1. AlH3F on the (110) surface of tungsten: rev-vdW-DF2 nearest surface W distance from adsorbate Al 2.71 Å, nearest surface W distance from adsorbate H 1.81 Å, Al–F bond distance in the adsorbate 1.66 Å, longest intra-adsorbate Al-H bond length 1.85 Å